BaLi2Ga [R-3m] | vdW-DF-C09 | V/N 26.1 Å³/atom
C7H3F2As [#11] | r²SCAN+D3(BJ) | V/N 13.3 Å³/atom
Ca5Ag4Al [#123] | DFT-PBEsol | frequency of the lowest Γ-point optical mode (negative values denote imaginary frequencies) 44.06 cm^-1
CsNa2P [R-3m] | PET-OMat-S (machine-learned potential) (remark: without LO-TO splitting) | top zone-centre optical mode 211 cm^-1
Ru2Pt2PdMn2Ni [#12] | DFT-PBEsol | ΔEf -0.02 eV atom⁻¹
MnMoPtNi [Pmmm] | DFT (r2SCAN) (remark: doubtful) | ρ 12.27 g/cm3 | average nearest-neighbour interatomic distance 2.659 angstrom | lattice parameter along the a axis 3.659 angstrom | cell parameter along the b axis 3.859 angstrom | unit-cell edge length c 3.879 angstrom | avg. NN distance at the Mn site (12 neighbors) 2.687 angstrom
cadmium metavanadate [#38], on the lattice of ZnV2O6 | B3PW91 | calculated direct band gap 3.669 eV
pyrite platinum dinitride, -1.5% biaxial strain in the (111) plane | r²SCAN+rVV10 | directional harmonic mean hole mass ⟨1/mh*⟩⁻¹ 0.273 m₀ | energy difference ΔE with respect to the unstrained lattice 7.495 meV per atom | half-trace of the in-plane stress tensor (compression negative) -8.569 GPa
Ga2TeS [#156], P3m1 order with 17% unlike pairs | MACE-MPA-0+D3(BJ) (machine-learned potential) | ΔEf -0.47 eV atom⁻¹
Ir3Pd5 [#123] | r²SCAN-L | average DOS within approximately ±0.2 eV of the Fermi level 1.657 states/eV per atom
Pt5IrGe3 [#38] | DFT (r2SCAN) | ρ 16.56 g/cm3 | average nearest-neighbour interatomic distance 2.470 angstrom | lattice parameter along the a axis 3.681 angstrom | cell parameter along the b axis 11.61 angstrom | unit-cell edge length c 6.505 angstrom | avg. NN distance at the Ir site (12 neighbors) 2.796 angstrom
CdZn5S5Se [#156] | Stillinger-Weber (force field) | c44 28.38 GPa | Poisson's ratio from the Hill-averaged bulk and shear moduli 0.326 | polycrystalline longitudinal elastic wave velocity vl 5.273 km s⁻¹ | transverse acoustic velocity vT in polycrystalline form 2.680 km s⁻¹ | Debye temperature from elastic constants 323.5 K
CsNa2VO4 [#121] | hybrid DFT (HSE06) | average electron effective mass 1.58 m₀
AuIn3P2Te2 [#115] | N12 (remark: without LO-TO splitting) | top zone-centre optical mode 303 cm^-1
Li2InGaSe4 [I-42m] | SOGGA (remark: without LO-TO splitting) | top zone-centre optical mode 414 cm^-1
ZrW2HfC4 [#12], on the lattice of ZrW2TiC4 | LAK | calculated bandgap 0.00 eV
C4H12F4O2Se2Sn2 [#2], at 8 GPa | HSE06+D3(BJ) | calculated direct band gap 4.589 eV
PtRh3Al4 [#229] | hybrid DFT (HSE06) (remark: without LO-TO splitting) | top zone-centre optical mode 325 cm^-1
germanium(IV) selenide [#14] | rev-vdW-DF2 | V/N 28.0 Å³/atom
ZnAl2SnN4 [#6], Pm order with 46% unlike pairs | DFT (r2SCAN) | V/N 11.9 Å³/atom
Sc2AlB2N5 [#160], at 1.5 GPa | DFT-PBEsol | average DOS within approximately ±0.2 eV of the Fermi level 0.410 states/eV per atom
TiNiZn5 [#123] | WC | average DOS within approximately ±0.2 eV of the Fermi level 0.474 states/eV per atom
SrHOBr [P63mc], on the lattice of SrHOCl | hybrid DFT (HSE06) | average nearest-neighbour interatomic distance 1.809 angstrom | avg. NN distance at the Br site (13 neighbors) 3.205 angstrom
ScFeGe [#139], spins alternating (001) planes | SOGGA11 (remark: doubtful: the cell isn't fully relaxed) | total magnetic moment per atom 0.00 μB/atom